DFT results

At the r2SCAN+D3(BJ)-ATM level, Sb substituting for Se (next to 1 Mo and 2 Ti) in a sheet of Ti2ZrMoSe8 (1 in 16) (remark: doubtful: it includes the strain energy of another functional's geometry) shows a substitutional energy of 1.7 eV.
According to DFT (PBEsol), Si incorporated on the Sn sublattice (Si$_\text{Sn}$) in cubic lanthanum stannate (La$_2$Sn$_2$O$_7$) (Fd-3m) (1 in every 8 substituted) has a substitutional energy of -1.9 eV.
According to PET-MAD-S 1.6 (machine-learned potential), Ta incorporated on the Zr sublattice (Ta$_\text{Zr}$) (site 1 of 2) in monoclinic Zr$_3$MoRu$_2$Si$_3$ (zirconium molybdenum ruthenium silicide) (Cm) (1 in every 9 substituted) has a substitutional energy of 0.8 eV.
According to DFT (PBEsol), O incorporated on the C sublattice (O$_\text{C}$) (site 1 of 2) in monoclinic TaNb$_2$C$_3$ (tantalum niobium carbide) (C2/m) (1 in every 18 substituted) (remark: doubtful) has a substitutional energy of -2.7 eV.
At the rev-vdW-DF2 level, As incorporated on the Ge sublattice (As$_\text{Ge}$) in hexagonal Hf$_3$Zr$_2$Ge$_3$ (hafnium zirconium germanide) (P6$_3$/mcm) (1 in every 12 substituted) (remark: doubtful: it includes the strain energy of another functional's geometry) shows a substitutional energy of -0.4 eV.
According to hybrid DFT (HSE06), La incorporated on the Sr sublattice (La$_\text{Sr}$) (next to 5 Ga and 2 Ge) in orthorhombic Sr$_4$Ga$_3$Ge (strontium gallium germanide) (Pmm2) (1 in every 16 substituted) has a substitutional energy of -0.5 eV.
According to PET-MAD-S 1.6 (machine-learned potential), Cu substituting for Ru in RuO2 (Pa-3) (1 in 8) has a substitutional energy of 2.0 eV.
At the DFT (PBEsol) level, Sb incorporated on the Te sublattice (Sb$_\text{Te}$) in tetragonal AgFSrTe (P4/nmm) (1 in every 8 substituted) shows a substitutional energy of 1.2 eV.
At the mBEEF level, Ga incorporated on the Si sublattice (Ga$_\text{Si}$) (site 6 of 7) in triclinic ordered Si$_{0.5}$Ge$_{0.5}$ (P1) (1 in every 14 substituted) (remark: doubtful: it includes the strain energy of another functional's geometry) shows a substitutional energy of 0.6 eV.
At the PET-OMAD-S (machine-learned potential) level, Hg incorporated on the Zn sublattice (Hg$_\text{Zn}$) in stannite Cu$_2$SiTe$_4$Zn (1 in every 4 substituted) shows a substitutional energy of 0.5 eV.
At the PET-OMAD-S (machine-learned potential) level, Te incorporated on the Sb sublattice (Te$_\text{Sb}$) in trigonal indium antimonide (InSb) (P3m1) (1 in every 18 substituted) shows a substitutional energy of -0.5 eV.
According to r2SCAN+D3(BJ), Cl substituting for S in Cu2HgSnS2Se2 (C2) (1 in 8) has a substitutional energy of 0.3 eV.
At the SevenNet-l3i5 (machine-learned potential) level, Sc incorporated on the Ti sublattice (Sc$_\text{Ti}$) in monoclinic HfTiMoSi$_6$ (hafnium titanium molybdenum silicide) (P2) (1 in every 4 substituted) shows a substitutional energy of 0.3 eV.
According to hybrid DFT (HSE06), Au incorporated on the Al sublattice (Au$_\text{Al}$) in rhombohedral perovskite AlBiO$_3$ (1 in every 8 substituted) (remark: doubtful: it includes the strain energy of another functional's geometry) has a substitutional energy of 10.7 eV.
At the GAM level, Ir incorporated on the Si sublattice (Ir$_\text{Si}$) in chalcopyrite magnesium silicon phosphide (I-42d) (1 in every 10 substituted) shows a substitutional energy of 1.7 eV.
At the DFT (PBEsol) level, C incorporated on the N sublattice (C$_\text{N}$) (site 2 of 3) in rhombohedral Hf$_3$Zr$_4$N$_7$ (hafnium zirconium nitride) (R3) (1 in every 14 substituted) shows a substitutional energy of 1.6 eV.